Calculated properties

| compound | space group | functional | remark | mixing enthalpy with respect to P21/m BeGa2O4 and P21/m BeAl2O4 [meV atom⁻¹] |
|---|---|---|---|---|
| Be2AlGa3O8 | Pm | HSE06+D4 | doubtful: it includes the strain energy of another functional's geometry | 5.827 |
| ordered BeAl1.5Ga0.5O4 | Pm | HSE06+D4 | doubtful: it includes the strain energy of another functional's geometry | 6.173 |